compound	symmetry	system	method	remark	result	observed
Ba2HfZrO6	P4/mmm	Sc substituting for Hf, 1 in 4	DFT (r2SCAN)	doubtful: the moment doesn't fit the electron count, so bands are partly filled on this k-mesh	net spin magnetic moment per cell 0.747 μB; max. atomic spin moment m_s 0.069 μB	-
Cu	-	(110) face, 5.1 Å slab	SevenNet-0 (machine-learned potential)	-	surface energy σ 1.55 J/m2	Cu (Fm-3m): mean surface energy 1.75 J/m² (in ultra high vacuum or helium)
Sn3Ge3SeS2Te3	Cm	-	DFT-PBEsol	-	computed smallest direct gap 0.194 eV	-
HgNi₂Si	P4/mmm, No. 123	(110) face, 8.1 Å slab	DFT-PBE	-	mean NN distance 2.435 Å; height difference between the highest and lowest nuclei in the film 6.750 Å; minimum atomic pair distance r_min 2.274 Å	-